m-hafnium oxide, N-for-O substitution, charge +2, spin 1/2, on the O site with 3 Hf at a mean 2.08 Å, about C1 symmetry by PBEsol on HSE06 geometries => summed spin population Σρ(Hf) 0.02 electrons, summed spin population Σρ(N) 0.70 electrons, summed spin population Σρ(O) 0.28 electrons
HfZrO4 (HZO) (Pc, monoclinic), complex formed by an O interstitial and an O interstitial, polar orthorhombic phase, Hf and Zr in alternate (001) planes, charge +1, spin 1/2, about C1 symmetry by hybrid DFT (HSE06) (remark: this charge is never the stable one) => summed spin population Σρ(Hf) -0.01 electrons, summed spin population Σρ(O) 1.01 electrons, summed spin population Σρ(Zr) -0.01 electrons